{"compound": "HfHgAl(001) surface", "space_group": "#10", "method": "r2SCAN", "vacuum work function [eV]": 4.3}
{"compound": "Pt3Bi2Sb(190) surface", "space_group": "#63", "method": "PBEsol", "vacuum work function [eV]": 4.5}
{"compound": "Zr3V2Si3C(11-22) surface", "space_group": "#193", "method": "r2SCAN", "vacuum work function [eV]": 3.7}
{"compound": "YNi4Si(131) surface", "space_group": "#65", "system": "no spin", "method": "r2SCAN", "vacuum work function [eV]": 4.1}
{"compound": "Cu3Ti-type Cu3Sn(001) surface", "method": "r2SCAN+rVV10", "vacuum work function [eV]": 4.6}
{"compound": "Mg3Cu2(210) surface", "space_group": "#213", "method": "LDA", "vacuum work function [eV]": 3.7}
{"compound": "LaSc3O5(001) surface", "space_group": "#63", "method": "r2SCAN", "vacuum work function [eV]": 3.2}
{"compound": "Ti3N2S(10-12) surface", "space_group": "#194", "method": "r2SCAN", "vacuum work function [eV]": 3.3}